Calculated properties

Compound & System & Functional & Remark & Position of the Γ conduction-band minimum relative to E$_{c}$ before doping [eV] & Change with doping in the energy of the zone-centre valley relative to the conduction band edge [eV] & Conduction valley energy at k = 0.94·M (from Γ) relative to the CBM in the undoped host [eV] & Shift on doping of the conduction valley located 0.94 of the way from Γ to M relative to the conduction band minimum [eV] \\
\hline
P-4m2 phase of GaAlAs$_{2}$ with carbon substituted for 3.12% of its aluminum atoms (3.4×10²⁰ dopants per cm³) & ordered alloy, periodic array of neutral dopants, at the undoped r2SCAN lattice, no spin-orbit coupling & r²SCAN & not checked against measurements & 0.074 & 0.107 & 0.304 & 0.030 \\
P-4m2 phase of GaAlAs$_{2}$ with silicon substituted for 3.12% of its gallium atoms (3.4×10²⁰ dopants per cm³) & ordered alloy, periodic array of neutral dopants, at the undoped r2SCAN lattice, no spin-orbit coupling & TASK on r2SCAN geometries & not checked against measurements & 0.161 & -0.004 & 0.354 & 0.008 \\